Task: estimate the r2SCAN+rVV10 with HSE06 band edges result for an As vacancy (V<sub>As</sub>) in MgHgSn<sub>2</sub>As<sub>4</sub> (space group I-4) (in the growth environment that most promotes this defect) (remark: further charges may be stable).
Answer: formation energy at the VBM for charge state +1 1.67 eV, formation energy at the VBM for charge state 0 1.65 eV and formation energy at the VBM for charge state -1 2.10 eV

Q: What does r2SCAN with HSE06 band edges give for Cu vacancy in Cu2ZnSiSe2S2 (space group C2) (in the growth that favours it most)?
A: The formation energy at the VBM for charge state 0 is 0.95 eV and the formation energy at the VBM for charge state -1 is 1.06 eV.

Q: What does r2SCAN+rVV10 with HSE06 band edges give for Se on S's site in InSbS (space group C2/m) (in the growth that favours it most)?
A: The formation energy at the VBM for charge state 0 is -0.08 eV, the formation energy at the VBM for charge state -1 is 1.48 eV and the formation energy at the VBM for charge state -2 is 2.77 eV.

Task: estimate the r2SCAN with HSE06 band edges result for a substitutional F impurity at the Se site (F<sub>Se</sub>) in Cs<sub>3</sub>B<sub>6</sub>H<sub>12</sub>Se<sub>4</sub>Br (space group P6<sub>3</sub>mc) (6c position, (x, y, z) = (0.23, 0.77, 0.6), μ<sub>i</sub> fixed by equilibrium with the crystal's decomposition products).
Answer: formation energy at the VBM for charge state +1 0.96 eV, formation energy at the VBM for charge state 0 2.52 eV and formation energy at the VBM for charge state -1 4.97 eV

Q: What does r2SCAN with HSE06 band edges give for Ta on the Li site (Ta<sub>Li</sub>) in beta-Li<sub>3</sub>TaO<sub>4</sub> (space group C2/c) (Wyckoff site 8f, x = 0.04, y = 0.1, z = 0.13, optimal growth conditions for forming this defect) (remark: further charges may be stable)?
A: The formation energy at the VBM for charge state +4 is -14.19 eV, the formation energy at the VBM for charge state +3 is -10.15 eV, the formation energy at the VBM for charge state +2 is -6.29 eV, the formation energy at the VBM for charge state +1 is -1.86 eV, the formation energy at the VBM for charge state 0 is 2.75 eV and the formation energy at the VBM for charge state -1 is 7.79 eV.

Task: estimate the r2SCAN+rVV10 with HSE06 band edges result for a substitutional Sm impurity at the Na site (Sm<sub>Na</sub>) in RbNaS (space group P4/nmm) (in the growth environment that most promotes this defect) (remark: further charges may be stable).
Answer: formation energy at the VBM for charge state +2 -3.60 eV

Task: estimate the r2SCAN+rVV10 with HSE06 band edges result for a substitutional O impurity at the Bi site (O<sub>Bi</sub>) in alpha-Mg<sub>3</sub>Bi<sub>2</sub> (space group P-3m1) (in the growth environment that most promotes this defect).
Answer: formation energy at the VBM for charge state +1 1.54 eV and formation energy at the VBM for charge state 0 1.78 eV

Q: What does r2SCAN+rVV10 with HSE06 band edges give for a substitutional La impurity at the Ba site (La<sub>Ba</sub>) in BaCuScTe<sub>2</sub>Se (space group Cmcm) (in the growth environment that most promotes this defect) (remark: further charges may be stable)?
A: The formation energy at the VBM for charge state +1 is 0.00 eV and the formation energy at the VBM for charge state 0 is 1.00 eV.

Q: What does r2SCAN+rVV10 with HSE06 band edges give for a substitutional Si impurity at the Ga site (Si<sub>Ga</sub>) in Cu<sub>3</sub>Ga<sub>3</sub>Te<sub>4</sub>Se<sub>2</sub> (space group C2) (Wyckoff 4c, x = 0.12, y = 1.0, z = 0.86, in the chemical potential limit that most favors the defect)?
A: The formation energy at the VBM for charge state +1 is 0.14 eV, the formation energy at the VBM for charge state 0 is 1.32 eV and the formation energy at the VBM for charge state -1 is 2.64 eV.

Task: estimate the r2SCAN+rVV10 with HSE06 band edges result for interstitial H in As2Se3 (space group P-1) (in the growth that favours it most).
Answer: formation energy at the VBM for charge state +1 0.72 eV, formation energy at the VBM for charge state 0 1.86 eV and formation energy at the VBM for charge state -1 2.62 eV

Task: estimate the r2SCAN with HSE06 band edges result for Ga vacancy in MgGa4O7 (space group C2/c) (site 8f at 0.12 0.44 0.71, in the growth that favours it most).
Answer: formation energy at the VBM for charge state +2 2.97 eV, formation energy at the VBM for charge state +1 3.95 eV, formation energy at the VBM for charge state 0 5.46 eV, formation energy at the VBM for charge state -1 7.10 eV, formation energy at the VBM for charge state -2 9.49 eV and formation energy at the VBM for charge state -3 12.55 eV

Task: estimate the r2SCAN with HSE06 band edges result for B on C's site in Al4CO4 (space group Cmc21) (in the growth that favours it most) (remark: further charges may be stable).
Answer: formation energy at the VBM for charge state +1 1.47 eV, formation energy at the VBM for charge state 0 2.85 eV and formation energy at the VBM for charge state -1 5.68 eV

Task: estimate the r2SCAN with HSE06 band edges result for a substitutional Ni impurity at the Si site (Ni<sub>Si</sub>) in 21R-SiC (Wyckoff 3a (0, 0, 0.24), at the chemical potential limit that most favors the defect).
Answer: formation energy at the VBM for charge state +2 2.97 eV, formation energy at the VBM for charge state +1 3.26 eV, formation energy at the VBM for charge state 0 4.05 eV, formation energy at the VBM for charge state -1 5.52 eV, formation energy at the VBM for charge state -2 8.16 eV and formation energy at the VBM for charge state -3 11.64 eV

Q: What does r2SCAN with HSE06 band edges give for an O vacancy (V<sub>O</sub>) in Ba<sub>2</sub>Ga<sub>6</sub>O<sub>11</sub> (space group Pnnm) (lattice site 8h, frac. coords 0.18 0.55 0.16, in the growth limit where the defect forms most readily) (remark: further charges may be stable)?
A: The formation energy at the VBM for charge state +2 is -4.46 eV, the formation energy at the VBM for charge state +1 is -1.61 eV and the formation energy at the VBM for charge state 0 is 1.07 eV.

Task: estimate the r2SCAN with HSE06 band edges result for Ga on the Cu site (Ga<sub>Cu</sub>) in AgCuGa<sub>2</sub>Se<sub>4</sub> (space group I-4) (in the growth environment that most promotes this defect) (remark: further charges may be stable).
Answer: formation energy at the VBM for charge state +2 -0.51 eV, formation energy at the VBM for charge state +1 0.55 eV and formation energy at the VBM for charge state 0 1.61 eV

Task: estimate the r2SCAN with HSE06 band edges result for a substitutional Mn impurity at the In site (Mn<sub>In</sub>) in Bi<sub>3</sub>In<sub>5</sub>S<sub>12</sub> (space group C2/m) (4i, frac. coords. 0.4 0 0.01, growth conditions minimizing the defect's E<sub>form</sub>).
Answer: formation energy at the VBM for charge state +5 -3.65 eV, formation energy at the VBM for charge state +4 -2.83 eV and formation energy at the VBM for charge state +3 -1.90 eV